{"compound": "ordered Ge0.125Si0.875C", "space_group": "No. 186", "method": "HSE06", "magnetic moment [μB per atom]": 0.0}
{"compound": "galena (PbS)", "space_group": "No. 225", "method": "r2SCAN", "magnetic moment [μB per atom]": 0.0}
{"compound": "NaGaGeSe4", "space_group": "No. 82", "method": "r2SCAN+rVV10", "calculated least direct gap [eV]": 2.52}
{"compound": "BiTa3S6", "space_group": "No. 189", "method": "r2SCAN", "shear modulus [GPa]": 49, "Young's modulus [GPa]": 122}
{"compound": "La8Mg", "space_group": "I4/mmm", "method": "PBEsol", "bulk modulus [GPa]": 28}
{"compound": "Ba2Zn5O7", "space_group": "Cmc21", "method": "r2SCAN", "static dielectric constant": 14}
{"compound": "SrLu3AlSiO9", "space_group": "No. 14", "method": "r2SCAN", "density [g/cm³]": 6.70, "energy above competing phases [meV/atom]": 41, "cohesive energy [eV/atom]": 6.78}
{"compound": "Cu2Ta4O11", "space_group": "No. 15", "system": "temperature: 300", "method": "HSE06", "mean lattice thermal conductivity with one isotope of each element at 300 K by the Boltzmann equation in HSE06 [W/(m K)]": 2.57, "share of the heat-carrying phonons' scattering that is by four-phonon collisions at 300 K by the Boltzmann equation in HSE06 [%]": 14.7, "free path beyond which half of the heat is carried at 300 K by the Boltzmann equation in HSE06 [nm]": 8.1}
{"compound": "β-CrPO4", "method": "r2SCAN+U", "shear modulus [GPa]": 88, "Young's modulus [GPa]": 217}
{"compound": "Ag2CuO4", "space_group": "No. 14", "method": "r2SCAN+U", "shear modulus [GPa]": 38, "Young's modulus [GPa]": 101}
{"compound": "TaPt2", "space_group": "No. 63", "method": "r2SCAN", "shear modulus [GPa]": 85, "Young's modulus [GPa]": 231}
{"compound": "NaSc2PS2", "space_group": "No. 166", "method": "HSE06", "calculated least direct gap [eV]": 2.22}